Computed values

At the SevenNet-l3i5 (machine-learned potential) level, N4RuTi2W [P-6m2] shows a lowest optical-branch frequency at the BZ center (negative for an imaginary mode) of -347.5 cm^-1.

At the vdW-DF2 level, PdSi3Zr3 [C2/m] shows an average DOS within approximately ±0.4 eV of the Fermi level of 0.466 states/eV per atom.